Simulation summary

Compound & Symmetry & System & Functional & Remark & C$_{Q}$(⁹¹Zr) [MHz] \\
\hline
monoclinic ZrO2 & P21/c & Ta on Zr's site next to a vacancy of O, charge 0, spin 1/2, on the O site with 4 Zr at a mean 2.21 Å, about C1 symmetry, nucleus: Zr with 7 O at 2.05 to 2.27 Å, 3.42 Å from the atom with the most spin & DD-PBE0 on HSE06 geometries & not checked against measurements & -23.9 \\